DFT results

cubic Fr2ScInI6 (Fm-3m, No. 225); PBEsol (remark: doubtful); effective mass of electrons 0.93 m₀
rhombohedral ScAlN2 (R3m, No. 160), at 4 GPa; GLLB-SC (remark: doubtful); effective mass of electrons 1.76 m₀
monoclinic LaNbSe4 (C2/c, No. 15); mTASK; effective mass of electrons 0.39 m₀
trigonal Li3H2F (P-3m1, No. 164); PBEsol+D3(BJ); effective mass of electrons 0.49 m₀
cubic TaIrSi (F-43m, No. 216); TPSS; effective mass of electrons 0.25 m₀
trigonal NaPbTlBr6 (P312, No. 149); r2SCAN; effective mass of electrons 0.69 m₀
trigonal InGa5P3As3 (P3m1, No. 156); PBEsol (remark: doubtful: the gap is so narrow that the bands may be inverted); effective mass of electrons 0.05 m₀
BAl3P3As (P3m1); r²SCAN+D3(BJ); effective mass of electrons 0.21 m₀
rhombohedral TlSnBr3 (R-3, No. 148); rVV10 (remark: doubtful); effective mass of electrons 0.70 m₀
orthorhombic RbBeCl3 (Cmc2_1, No. 36); r²SCAN+D3(BJ); effective mass of electrons 0.45 m₀
orthorhombic Sc2InAlN4 (Cmmm, No. 65); rMS-RPBEl; effective mass of electrons 0.26 m₀
orthorhombic RbLiHgTe2 (Cmme, No. 67); PBEsol (remark: doubtful); effective mass of electrons 0.31 m₀